Crystal  Space group  Case  Theory  Thermoelectric power at 600 K and a carrier density of 1e+18 cm⁻³ [μV K⁻¹]  Thermoelectric power at 600 K and a carrier density of 1e+19 cm⁻³ [μV K⁻¹]  Thermoelectric power at 600 K and a carrier density of 1e+20 cm⁻³ [μV K⁻¹]  Thermoelectric power at 600 K and a carrier density of 1e+21 cm⁻³ [μV K⁻¹]
Ag2CdSiS4  I-42m  holes  HSE06 with spin–orbit coupling  669  471  275  115
ErAgS₂  I4₁md  holes  r²SCAN with spin–orbit coupling  658  459  263  82